Calculations on a Hf atom (in C6H18HfN3; bonded to 3 N, and to 2 O of the surface) of the adsorbed product of the step Hf(NMe2)4 → Hf(NMe2)3* + NMe2* on unfunctionalized (0001) face of hexagonal La2O3 (adsorbate coverage of 0.83 per nm²) with PBEsol ΔSCF on r2SCAN+rVV10 geometries (remark: not checked against measurements; the product may have lower forms; a little less sure, as it converged slowly; less sure for a transition metal in a compound) yield a XPS chemical shift of Hf 4f7/2 with respect to Hf bonded to 4 N in TDMAHf vapor of -0.95 eV.

With RPBE ΔSCF on r2SCAN+rVV10 geometries, we obtain for a Hf atom (in Cl3Hf; bonded to 3 Cl, and to 3 Ir of the surface) of the adsorbed product of the step HfCl4 → HfCl3* + Cl* on clean (111) surface of iridium (adsorbate coverage of 0.98 per nm²) (remark: not checked against measurements; the product may have lower forms; less sure for a transition metal in a compound) a Hf 4f7/2 binding energy shift relative to Hf bonded to 4 Cl in gas-phase HfCl4, with the work function of the adsorbate-free surface added of -3.08 eV.

Calculations on a Hf atom (in C7H11HfO2; bonded to 2 O and 5 C, and to O of the surface) of the adsorbed product of the step O-Hf(MeCp)2(OMe)* + H2O → O-Hf(MeCp)(OH)(OMe)* + MeCpH (earlier: Hf(MeCp)2Me(OMe) binds at O-H and loses Me as CH4) on α-cristobalite SiO2(101) with 4.9 single silanols per nm² (coverage 0.61 per nm²) with PBEsol ΔSCF on r2SCAN+rVV10 geometries (remark: not checked against measurements; the product may have lower forms; less sure for a transition metal in a compound) yield a core-level Hf 4f7/2 binding-energy shift (relative to Hf bonded to O and 11 C in gaseous Hf(MeCp)2Me(OMe)) of 1.20 eV.

Calculations on a Hf atom (in Cl2HHfO; bonded to O and 2 Cl, and to 3 O of the surface) of the adsorbed product of the step O-HfCl3* + H2O → O-HfCl2(OH)* + HCl (earlier: HfCl4 binds at O-H and loses Cl as HCl) on hydroxylated alpha-phase Al2O3 (0001) with 15.3 × 10¹⁴ bridging OH groups per cm² (adsorbate coverage of 0.73 per nm²) with HSE06 ΔSCF on r2SCAN+rVV10 geometries (remark: not checked against measurements; the product may have lower forms; less sure for a transition metal in a compound) yield a Hf 4f7/2 BE shift from Hf with 4 bonded Cl neighbors in HfCl4 vapor of -3.38 eV.

With PBEsol ΔSCF on r2SCAN+rVV10 geometries, we obtain for a surface Hf atom (bonded to 6 O, and to Cl of the adsorbate; 0.6 Å below the adsorbate-free surface's top heavy atom) beside intact adsorbed MoO2Cl2 on bare monoclinic HfO2(001) (coverage 0.95 per nm²) (remark: its lab check passed, but had no case like this; the surface is metastable, as it has a lower form; partly dissociated, with a bond stretched by over 18%; at best metastable, as a reacted form is lower; a bond of the surface opens; less sure for a transition metal in a compound) a ΔBE(Hf 4f7/2) vs. the substrate peak of 0.06 eV.

Calculations on a Hf atom (in Cl3Hf; bonded to 3 Cl, and to 3 O of the surface) of the adsorbed product of the step HfCl4 → HfCl3* + Cl* on bare rutile SnO2(110) (coverage 0.78 per nm²) with PBEsol ΔSCF on r2SCAN+rVV10 geometries (remark: not checked against measurements; the product may have lower forms; less sure for a transition metal in a compound) yield a Hf 4f7/2 BE shift from Hf with 4 bonded Cl neighbors in HfCl4 vapor of -0.90 eV.

With PBEsol ΔSCF on r2SCAN+rVV10 geometries, we obtain for a Hf atom (in C9H17HfN2; bonded to 2 N and 5 C, and to 2 O of the surface) of reacted HfCp(NMe2)3 (split into C9H17HfN2 (on Mo and O) and C2H6N (on Mo)) on Mo(110) with half a monolayer of O adsorbed at three-fold hollows in a (2×1) pattern (adsorbate coverage of 0.89 per nm²) (remark: not checked against measurements; other products may be lower; less sure for a transition metal in a compound) a core-level Hf 4f7/2 binding-energy shift (relative to Hf bonded to 3 N and 5 C in gaseous HfCp(NMe2)3, after adding the adsorbate-free surface's work function) of 0.71 eV.

Calculations on a Hf atom (bonded to 4 Cl, and to 2 O of the surface) of intact adsorbed HfCl4 on a-InGaZnO4 (6.9 OH/nm²) (adsorbate coverage of 0.86 per nm²) with HSE06 ΔSCF on r2SCAN+rVV10 geometries (remark: not checked against measurements; one small patch, and a learned potential made the glass; the surface is metastable, as it has a lower form; a bond of the surface opens; less sure for a transition metal in a compound) yield a Hf 4f7/2 BE shift from Hf with 4 bonded Cl neighbors in HfCl4 vapor of -2.97 eV.

With r2SCAN ΔSCF on r2SCAN+rVV10 geometries, we obtain for a Hf atom (in Br3Hf; bonded to 3 Br, and to Cl of the surface) of reacted HfBr4 (split into Br3ClHf (with Cl from the slab, with no bond to the surface) and Br (on Si)) on Si(100)-(2×1), with one Cl on each dimer atom (coverage 0.85 per nm²) (remark: not checked against measurements; other products may be lower; less sure for a transition metal in a compound) a Hf 4f7/2 BE shift from Hf with 4 bonded Br neighbors in HfBr4 vapor of -0.97 eV, a Hf 4f7/2 XPS shift due to initial-state effects, relative to Hf with 4 bonded Br neighbors in HfBr4 vapor of -0.05 eV and a final-state component ΔE_final of the Hf 4f7/2 shift from Hf bonded to 4 Br in HfBr4 gas of -0.92 eV.

Calculations on a Hf atom (in Cl3Hf; bonded to 3 Cl, and to 2 N of the surface) of the adsorbed product of the step N-H* + HfCl4 → N-HfCl3* + HCl on (10-10)-oriented GaN whose outermost Ga atoms each carry one NH2 and whose outermost N atoms each carry one H (adsorbate coverage of 1.01 per nm²) with HSE06 ΔSCF on r2SCAN+rVV10 geometries (remark: not checked against measurements; the product may have lower forms; less sure for a transition metal in a compound) yield a Hf 4f7/2 BE shift from Hf with 4 bonded Cl neighbors in HfCl4 vapor of -3.73 eV.

Calculations on a Hf atom (in Cl3Hf; bonded to 3 Cl, and to As of the surface) of the adsorbed product of the step HfCl4 → HfCl3* + Cl* on bare GaAs (110) substrate (adsorbate coverage of 0.74 per nm²) with HSE06 ΔSCF on r2SCAN+rVV10 geometries (remark: not checked against measurements; the product may have lower forms; less sure, as electrons probably drifted into a level that the hole pulls down; less sure for a transition metal in a compound) yield a Hf 4f7/2 BE shift from Hf with 4 bonded Cl neighbors in HfCl4 vapor of -2.09 eV.

With r2SCAN ΔSCF on r2SCAN+rVV10 geometries, we obtain for a Hf atom (in Cl3Hf; bonded to 3 Cl, and to 3 O of the surface) of the adsorbed product of the step O-H* + HfCl4 → O-HfCl3* + HCl on 4H-SiC(0001) surface with one OH bonded to each topmost Si atom (adsorbate coverage of 1.02 per nm²) (remark: not checked against measurements; an idealized termination; the product may have lower forms; less sure for a transition metal in a compound) a Hf 4f7/2 BE shift from Hf with 4 bonded Cl neighbors in HfCl4 vapor of -2.49 eV, a Hf 4f7/2 XPS shift due to initial-state effects, relative to Hf with 4 bonded Cl neighbors in HfCl4 vapor of -1.29 eV and a final-state component ΔE_final of the Hf 4f7/2 shift from Hf bonded to 4 Cl in HfCl4 gas of -1.20 eV.

Calculations on a Hf atom (bonded to 4 N) of gaseous tetrakis(ethylmethylamido)hafnium (Hf(NEtMe)4) (isolated-molecule calculation) with r2SCAN ΔSCF on r2SCAN+rVV10 geometries (remark: its lab check passed, but lacked some of these elements; less sure for a transition metal in a compound) yield a Hf 4f7/2 BE shift from Hf with 4 bonded Cl neighbors in HfCl4 vapor of -4.13 eV, a Hf 4f7/2 XPS shift due to initial-state effects, relative to Hf with 4 bonded Cl neighbors in HfCl4 vapor of -3.65 eV and a final-state component ΔE_final of the Hf 4f7/2 shift from Hf bonded to 4 Cl in HfCl4 gas of -0.48 eV.

With PBEsol ΔSCF on r2SCAN+rVV10 geometries, we obtain for a Hf atom (in Cl3Hf; bonded to 3 Cl, and to O of the surface) of the adsorbed product of the step O-H* + HfCl4 → O-HfCl3* + HCl on Si0.5Ge0.5(100) passivated with OH on the Si end and H on the Ge end of every dimer, switching sides from one dimer to the next in the row (adsorbate coverage of 0.82 per nm²) (remark: not checked against measurements; one random arrangement of the alloy; the product may have lower forms; less sure, as electrons probably drifted into a level that the hole pulls down; less sure for a transition metal in a compound) a Hf 4f7/2 BE shift from Hf with 4 bonded Cl neighbors in HfCl4 vapor of -2.34 eV.

With RPBE ΔSCF on r2SCAN+rVV10 geometries, we obtain for a Hf atom (bonded to 3 N and 2 C, and to 2 Si of the surface) of intact adsorbed HfCp(NMe2)3 on bare TiSi2 (001) substrate (C54 phase) (adsorbate coverage of 0.64 per nm²) (remark: not checked against measurements; the thin slab distorts; the surface is metastable, as it has a lower form; partly dissociated, with a bond stretched by over 18%; less sure for a transition metal in a compound) a core-level Hf 4f7/2 binding-energy shift (relative to Hf bonded to 3 N and 5 C in gaseous HfCp(NMe2)3, after adding the adsorbate-free surface's work function) of -1.12 eV.